First-principles data

Within r2SCAN-D4//ωB97X-D3(BJ), the gas-phase protolysis WO(NH2)F3 + NH3 → WO(NH2)2F2 + HF (remark: the same calculation in ωB97M-V missed its lab check on transition metals' reaction enthalpies) is found to have an enthalpy change of the reaction at 298 K of 51.6 kJ/mol.

the reaction ZnCl₂ + (CH₃)₃CNH₂ → Zn((CH₃)₃CNH)Cl + HCl in the gas phase was studied in PBE0-D3(BJ)//ωB97X-D3(BJ), where its enthalpy change of the reaction at 298 K equals 102.4 kJ/mol.

the gas-phase oxidative addition MoBr4 + H2O → MoH(OH)Br4 was studied in CCSD(T)//ωB97X-D3(BJ) (remark: the same calculation in ωB97M-V missed its lab check on transition metals' reaction enthalpies; a species has a lower, rearranged form; the path may end in a higher isomer of the product), where its enthalpy change of the reaction at 298 K equals 101.0 kJ/mol.

Within ωB97M-V//ωB97X-D3(BJ), the gas-phase reaction Mo(OH)₂Cl₂ + H₂O → Mo(OH)₃Cl + HCl (remark: this method missed its lab check on transition metals' reaction enthalpies) is found to have an enthalpy change of the reaction at 298 K of 24.2 kJ/mol, a reaction Gibbs free energy (T = 100 °C, p = 1 bar) of 30.3 kJ/mol, a reaction Gibbs free energy (T = 200 °C, p = 1 bar) of 31.6 kJ/mol, a reaction Gibbs free energy (T = 300 °C, p = 1 bar) of 32.8 kJ/mol and a reaction Gibbs free energy (T = 400 °C, p = 1 bar) of 33.8 kJ/mol.

Within ωB97M-V//ωB97X-D3(BJ), the gas-phase protolysis PtF6 + (CH3)2NNH2 → Pt(CH3N(CH3)NH)F5 + HF (remark: this method missed its lab check on transition metals' reaction enthalpies; strong spin-orbit coupling is left out) is found to have an enthalpy change of the reaction at 298 K of -453.8 kJ/mol, a reaction Gibbs free energy (T = 100 °C, p = 1 bar) of -449.3 kJ/mol, a reaction Gibbs free energy (T = 200 °C, p = 1 bar) of -447.6 kJ/mol, a reaction Gibbs free energy (T = 300 °C, p = 1 bar) of -445.9 kJ/mol and a reaction Gibbs free energy (T = 400 °C, p = 1 bar) of -444.3 kJ/mol.

the gas-phase protolysis Hf(CH3O)3F + CH3OH → Hf(CH3O)4 + HF was studied in ωB97M-V//ωB97X-D3(BJ) (remark: this method missed its lab check on transition metals' reaction enthalpies), where its enthalpy change of the reaction at 298 K equals 48.6 kJ/mol, its reaction Gibbs free energy (T = 100 °C, p = 1 bar) equals 58.1 kJ/mol, its reaction Gibbs free energy (T = 200 °C, p = 1 bar) equals 61.7 kJ/mol, its reaction Gibbs free energy (T = 300 °C, p = 1 bar) equals 65.3 kJ/mol and its reaction Gibbs free energy (T = 400 °C, p = 1 bar) equals 69.0 kJ/mol.

the gas-phase reaction TaCl₅ + CH₃SH → Ta(CH₃S)Cl₄ + HCl was studied in CCSD(T)//ωB97X-D3(BJ) (remark: the same calculation in ωB97M-V missed its lab check on transition metals' reaction enthalpies), where its enthalpy change of the reaction at 298 K equals 13.6 kJ/mol.

the gas-phase insertion WBr5 + GeH2 → W(GeH2Br)Br4 was studied in PBE0-D3(BJ)//ωB97X-D3(BJ) (remark: the same calculation in ωB97M-V missed its lab check on transition metals' reaction enthalpies; strong spin-orbit coupling is left out; the bond is only partly broken in the product), where its enthalpy change of the reaction at 298 K equals -211.6 kJ/mol.

the gas-phase reaction AlFI₂ + HI → AlI₃ + HF was studied in PBE0-D3(BJ)//ωB97X-D3(BJ), where its enthalpy change of the reaction at 298 K equals 23.1 kJ/mol.

the gas-phase CpH elimination CpRh(CO)2 + HBr → RhBr(CO)₂ + HCp was studied in CCSD(T)//ωB97X-D3(BJ) (remark: the same calculation in ωB97M-V missed its lab check on transition metals' reaction enthalpies), where its enthalpy change of the reaction at 298 K equals 93.8 kJ/mol.

Within ωB97M-V//ωB97X-D3(BJ), the gas-phase ligand exchange SnCl4 + Al(N(CH3)2)3 → Sn(N(CH3)2)Cl3 + Al(N(CH3)2)2Cl (remark: not checked against measurements) is found to have an enthalpy change of the reaction at 298 K of -19.4 kJ/mol, a reaction Gibbs free energy (T = 100 °C, p = 1 bar) of -31.9 kJ/mol, a reaction Gibbs free energy (T = 200 °C, p = 1 bar) of -34.9 kJ/mol, a reaction Gibbs free energy (T = 300 °C, p = 1 bar) of -37.9 kJ/mol and a reaction Gibbs free energy (T = 400 °C, p = 1 bar) of -40.9 kJ/mol.

the gas-phase reaction Sc(OH)Br₂ + H₂O → Sc(OH)₂Br + HBr was studied in PBE0-D3(BJ)//ωB97X-D3(BJ) (remark: the same calculation in ωB97M-V missed its lab check on transition metals' reaction enthalpies), where its enthalpy change of the reaction at 298 K equals 41.1 kJ/mol.

Within ωB97M-V//ωB97X-D3(BJ), the gas-phase abstraction Cu(P(CH3)3)Cp + H → Cu(P(CH2)(CH3)2)Cp + H2 (remark: this method missed its lab check on transition metals' reaction enthalpies) is found to have an enthalpy change of the reaction at 298 K of -9.5 kJ/mol, a reaction Gibbs free energy (T = 100 °C, p = 1 bar) of -21.2 kJ/mol, a reaction Gibbs free energy (T = 200 °C, p = 1 bar) of -24.6 kJ/mol, a reaction Gibbs free energy (T = 300 °C, p = 1 bar) of -28.1 kJ/mol and a reaction Gibbs free energy (T = 400 °C, p = 1 bar) of -31.7 kJ/mol.

Within ωB97M-V//ωB97X-D3(BJ), the gas-phase abstraction Ru(PhEt)(chd) + F → Ru(cyclo[C(CH2CH2)CHCHCHCHCH])(chd) + HF (PhEt: ethylbenzene, chd: 1,3-cyclohexadiene) (remark: this method missed its lab check on transition metals' reaction enthalpies) is found to have an enthalpy change of the reaction at 298 K of -138.3 kJ/mol, a reaction Gibbs free energy (T = 100 °C, p = 1 bar) of -146.1 kJ/mol, a reaction Gibbs free energy (T = 200 °C, p = 1 bar) of -148.7 kJ/mol, a reaction Gibbs free energy (T = 300 °C, p = 1 bar) of -151.6 kJ/mol and a reaction Gibbs free energy (T = 400 °C, p = 1 bar) of -154.5 kJ/mol.

Within PW6B95-D3(BJ)//ωB97X-D3(BJ), the exchange reaction MoH₂Cl₃(g) + SiH₄(g) → MoH₃Cl₂(g) + SiH₃Cl(g) (remark: not checked against measurements) is found to have an enthalpy change of the reaction at 298 K of 18.5 kJ/mol.

the exchange reaction MoOF₄(g) + Zn(C₂H₅)₂(g) → MoO(C₂H₅)F₃(g) + Zn(C₂H₅)F(g) was studied in PW6B95-D3(BJ)//ωB97X-D3(BJ) (remark: not checked against measurements), where its enthalpy change of the reaction at 298 K equals -16.5 kJ/mol.

the gas-phase protolysis SiH2I2 + HBr → SiHBrI2 + H2 was studied in PBE0-D3(BJ)//ωB97X-D3(BJ), where its enthalpy change of the reaction at 298 K equals -72.9 kJ/mol.

Within PW6B95-D3(BJ)//ωB97X-D3(BJ) (ωB97X-V for some structures), the gas-phase oxidative addition Ru(cymene) + Si2H6 → Ru(cymene)(SiH3)2 (cymene: p-cymene) (remark: the same calculation in ωB97M-V missed its lab check on transition metals' reaction enthalpies; a species has a lower, rearranged form; a species is a high-lying triplet, not what would really form) is found to have an enthalpy change of the reaction at 298 K of -170.1 kJ/mol.

the gas-phase protolysis of Ir(hfac)(CO)₂ by CH₃OH to Ir(CH₃O)(CO)₂ + H(hfac) (Hhfac: hexafluoroacetylacetone (enol), hfac: hexafluoroacetylacetonate) was studied in ωB97M-V//ωB97X-D3(BJ) (remark: this method missed its lab check on transition metals' reaction enthalpies), where its enthalpy change of the reaction at 298 K equals 152.0 kJ/mol, its reaction Gibbs free energy (T = 100 °C, p = 1 bar) equals 136.9 kJ/mol, its reaction Gibbs free energy (T = 200 °C, p = 1 bar) equals 132.7 kJ/mol, its reaction Gibbs free energy (T = 300 °C, p = 1 bar) equals 128.6 kJ/mol and its reaction Gibbs free energy (T = 400 °C, p = 1 bar) equals 124.5 kJ/mol.

the homogeneous gas reaction Si(CH₃)₄ + NH₂ → Si(CH₂)(CH₃)₃ + NH₃ (abstraction route) was studied in PW6B95-D3(BJ)//ωB97X-D3(BJ), where its enthalpy change of the reaction at 298 K equals -22.3 kJ/mol.

the gas-phase protolysis Cu(dmap)2 + N2H4 → Cu(NH2NH)(dmap) + Hdmap (Hdmap: 1-dimethylamino-2-propanol, dmap: 1-dimethylamino-2-propoxide) was studied in r2SCAN-D4//ωB97X-D3(BJ) (remark: the same calculation in ωB97M-V missed its lab check on transition metals' reaction enthalpies), where its enthalpy change of the reaction at 298 K equals 89.1 kJ/mol.

Within CCSD(T)//ωB97X-D3(BJ), the exchange reaction B(CH₂CH₃)(CH₃)₂(g) + Zn(C₂H₅)₂(g) → B(CH₂CH₃)₂(CH₃)(g) + Zn(C₂H₅)(CH₃)(g) (remark: not checked against measurements) is found to have an enthalpy change of the reaction at 298 K of -10.5 kJ/mol.

Within r2SCAN-D4//ωB97X-D3(BJ), the gas-phase ligand exchange Sc(Me-amd)Cp2 + AlH3 → ScH(Me-amd)Cp + AlH2Cp (Me-amd: N,N'-dimethylacetamidinate) (remark: not checked against measurements) is found to have an enthalpy change of the reaction at 298 K of 109.9 kJ/mol.

Within CCSD(T)//ωB97X-D3(BJ), the exchange reaction Zr(CH₃)₃Cl(g) + Al(CH₃)₃(g) → Zr(CH₃)₄(g) + Al(CH₃)₂Cl(g) (remark: not checked against measurements) is found to have an enthalpy change of the reaction at 298 K of 44.3 kJ/mol.

Within PBE0-D3(BJ)//ωB97X-D3(BJ), the exchange reaction TaH₃F₂(g) + AlH₃(g) → TaH₄F(g) + AlH₂F(g) (remark: not checked against measurements) is found to have an enthalpy change of the reaction at 298 K of 48.2 kJ/mol.

the gas-phase protolysis Rh(EtCp)(cod) + HI → Rh(cod)I + EtCpH (EtCpH: 1-ethylcyclopentadiene, cod: 1,5-cyclooctadiene) was studied in ωB97M-V//ωB97X-D3(BJ) (remark: this method missed its lab check on transition metals' reaction enthalpies), where its enthalpy change of the reaction at 298 K equals 60.2 kJ/mol, its reaction Gibbs free energy (T = 100 °C, p = 1 bar) equals 38.9 kJ/mol, its reaction Gibbs free energy (T = 200 °C, p = 1 bar) equals 33.4 kJ/mol, its reaction Gibbs free energy (T = 300 °C, p = 1 bar) equals 28.0 kJ/mol and its reaction Gibbs free energy (T = 400 °C, p = 1 bar) equals 22.8 kJ/mol.

Within r2SCAN-D4//ωB97X-D3(BJ), the gas-phase protolysis Ru(acac)3 + HCl → Ru(acac)2Cl + Hacac (Hacac: acetylacetone (enol), acac: acetylacetonate) (remark: the same calculation in ωB97M-V missed its lab check on transition metals' reaction enthalpies) is found to have an enthalpy change of the reaction at 298 K of 87.5 kJ/mol.

the exchange reaction BBr₃(g) + SiH(CH₃)₃(g) → BHBr₂(g) + SiBr(CH₃)₃(g) was studied in PW6B95-D3(BJ)//ωB97X-D3(BJ) (remark: not checked against measurements), where its enthalpy change of the reaction at 298 K equals -47.7 kJ/mol.

the exchange reaction NbH₃Cl₂(g) + AlH₃(g) → NbH₄Cl(g) + AlH₂Cl(g) was studied in r2SCAN-D4//ωB97X-D3(BJ) (remark: not checked against measurements), where its enthalpy change of the reaction at 298 K equals 51.0 kJ/mol.

vapor-phase N₂H₄ addition to MoOCl₃ producing Mo(NH₂NH)(OH)Cl₃ was studied in r2SCAN-D4//ωB97X-D3(BJ) (remark: not checked against measurements), where its enthalpy change of the reaction at 298 K equals -56.4 kJ/mol.

the gas-phase OA reaction Ir(hfac)(CO)₂ + SiH₄ ⟶ IrH(SiH₃)(hfac)(CO)₂ (hfac: hexafluoroacetylacetonate) was studied in PBE0-D3(BJ)//ωB97X-D3(BJ) (remark: the same calculation in ωB97M-V missed its lab check on transition metals' reaction enthalpies), where its enthalpy change of the reaction at 298 K equals -37.1 kJ/mol.

the exchange reaction TiH₃Cl(g) + SiH₄(g) → TiH₄(g) + SiH₃Cl(g) was studied in PW6B95-D3(BJ)//ωB97X-D3(BJ) (remark: not checked against measurements), where its enthalpy change of the reaction at 298 K equals 130.0 kJ/mol.